Simulation summary

HSE06-D3(BJ)//r²SCAN+rVV10 run on amorphous HfO2 surface with an OH density of 6.7 nm⁻², reaction Hf(NMe2)4 → HfC8H24N4(H)* (in which the surface's O-H bond parts, with what it took from the surface in brackets; Hf(NMe2)4 = tetrakis(dimethylamido)hafnium) at a full inhibitor layer of benzoic acid (bound by PhCOOH + OH* → C7H5O2* + H2O; 5.0 per nm²), supercell area of 1.19 nm² (remark: not checked against measurements; a surface atom is drawn up, over an unknown barrier; from a constrained structure, not a true saddle; one patch of a glass that a learned potential made) finished: ΔE‡ relative to the separated reactants = 3.29 eV, reaction barrier from the adsorbed state = 4.08 eV
r²SCAN+rVV10 run on pristine (100) surface of TiN, reaction C4H4N* + H2 → pyrrole + H* at a full inhibitor layer of pyrrole (bound by pyrrole → C4H4N* + ½ H2; 3.9 per nm²), supercell area of 1.78 nm² (remark: this method missed its lab check on layers' densities and losses; a lower path may exist) finished: ΔE‡ relative to the separated reactants = 0.74 eV